Crystal & Space group & Functional & Remark & E$_{form}$ [eV per atom] \\
\hline
Y$_{3}$Rh$_{2}$Pt & #123 & r2SCAN+SOC & - & -1.02 \\
Sn$_{3}$CGe$_{2}$ & #115 & HSE06 & doubtful: it includes the strain energy of another functional's geometry & 0.51 \\
Ni$_{5}$PtSi$_{3}$ & #38 & PBEsol & doubtful: it relaxed to a cell whose proportions differ from the given one's by over 8% & -0.60 \\
B$_{2}$AsSb & #160 & HSE06 & - & 0.16 \\
MgZnHg$_{4}$Se$_{6}$ & #8 & PBEsol & - & -0.43 \\
LiNbSe3 & R-3 & LDA & doubtful: it includes the strain energy of another functional's geometry & -0.81 \\
TiVN$_{2}$ & #166 & PBEsol & - & -1.58 \\
Cd3SbI3 & Pm & r2SCAN & - & -0.61 \\
Sn2PbCdSe4 & Cmmm & N12 & - & -0.40 \\
TlInZn$_{2}$Bi$_{2}$ & #8 & LDA & doubtful: it includes the strain energy of another functional's geometry & 0.13 \\
Sr2PdLiAs2 & P-6m2 & OFR2 & doubtful: it includes the strain energy of another functional's geometry & -1.04 \\
Pt$_{5}$Ge & #12 & BEEF-vdW & doubtful: it includes the strain energy of another functional's geometry & -0.10 \\